Computed values

SrCaLa2Pt (P4/mmm)
functional: r2SCAN meta-GGA
E_f: -0.48 eV/atom

Li2Ba2PuO6 (R-3m)
functional: r2SCAN meta-GGA
E_f: -2.73 eV/atom

LiSeF5 (Cc)
functional: r2SCAN meta-GGA
E_f: -2.18 eV/atom

NbV3Te8 (Cm)
functional: r²SCAN+rVV10
E_f: -0.47 eV/atom

Au5ZnIn (Cmcm)
functional: r2SCAN meta-GGA
E_f: -0.14 eV/atom

InCrCl6 (C2)
functional: r²SCAN+U+rVV10
E_f: -1.40 eV/atom

Au3AlBi2 (Pm)
functional: r2SCAN meta-GGA
E_f: -0.08 eV/atom

CaCuAu (P-6m2)
functional: r2SCAN meta-GGA
E_f: -0.49 eV/atom

Zn4Ga3Al (C2/m)
functional: r2SCAN meta-GGA
E_f: 0.09 eV/atom

Y2Pt5Zn5 (Pmmm)
functional: r2SCAN meta-GGA
E_f: -0.83 eV/atom

HfZrSbAs (P-6m2)
functional: r2SCAN meta-GGA
E_f: -1.03 eV/atom

potassium hexafluoroniobate (P4_2/mcm)
functional: r2SCAN meta-GGA
E_f: -3.40 eV/atom

Y6SbS4 (Cmcm)
functional: r2SCAN meta-GGA
E_f: -1.91 eV/atom

YCuIn5 (P4/mmm)
functional: r2SCAN meta-GGA
E_f: -0.30 eV/atom

NaAgIrF6 (P-31c)
functional: r2SCAN meta-GGA
E_f: -1.91 eV/atom

CsBiSnCl6 (P312)
functional: r²SCAN+rVV10
E_f: -1.46 eV/atom

Y2CoGaC (P4/mmm)
functional: r2SCAN meta-GGA
E_f: -0.47 eV/atom

KSc2InS4 (P-6m2)
functional: r2SCAN meta-GGA
E_f: -1.77 eV/atom

Y6InSe3S2 (C2/m)
functional: r2SCAN meta-GGA
E_f: -1.83 eV/atom

SrGdCoO4 (I4mm)
functional: r²SCAN+U
E_f: -2.70 eV/atom

NiRu2Pt2 (I4/mmm)
functional: r2SCAN meta-GGA
E_f: -0.05 eV/atom

ScMgZrAl (F-43m)
functional: r2SCAN meta-GGA
E_f: -0.24 eV/atom

SrZn2Ge2 (I4/mmm)
functional: r2SCAN meta-GGA
E_f: -0.34 eV/atom

Au3InBiSb (P2_1/m)
functional: r2SCAN meta-GGA
E_f: -0.07 eV/atom